DFT results

formula & system & method & proportion of Ge 4p character in the extra electron's orbital in the optimised anion structure [%] & proportion of S 3p character in the extra electron's orbital in the optimised anion structure [%] & root-mean-square orbital radius r$_{rms}$ of the excess electron (relaxed anion) [Å] \\
\hline
gaseous GeS & name: germanium monosulfide & ωB97M-V//ωB97X-D3(BJ) & 76 & 21 & 2.2 \\